Computed values

formula & case & functional & remark & result \\
\hline
SiO2 on (110) silicon & Si dangling bond (backed by three Si, a centre of the Pb family) near the interface, 1.0 Å into the Si from interface 1 & r2SCAN & one site in one model; one charge is only metastable; the same calculation in HSE06 failed its lab check & +1/0 CTL with respect to the VBM of Si -0.13 eV \\
O vacancy near the interface of HfO2/SiO2 on the (110) surface of Si & 1.6 Å into the amorphous SiO2 from interface 2, the first interface of SiO2 with HfO2, at a site bonded to 2 Si & TASK & one site in one model; one charge is only metastable; not converged with the cell's size; the same calculation in HSE06 missed its lab check & +2/+1 CTL with respect to the VBM of Si -0.01 eV; +2/0 CTL with respect to the VBM of Si -1.39 eV; +1/0 CTL with respect to the VBM of Si -2.76 eV \\
H interstitial near the Si3N4–Si(001) interface & 0.5 Å into the Si from interface 1, bonded to 1 N at charge +1, bonded to 2 Si at charge -1 & HISS & one site in one model; a metastable level in HSE06; the H stays a proton, with its electrons on the stack's own atoms; the same calculation in HSE06 missed its lab check & 0/-1 CTL with respect to the VBM of Si 1.11 eV \\
a regular Si-Si bond with added 2 H near the interface of Si4O5N2 on Si(001) & 1.0 Å into the Si from interface 1 & HSE06 & one site in one model; this method missed its lab check & +2/0 CTL with respect to the VBM of Si 0.01 eV \\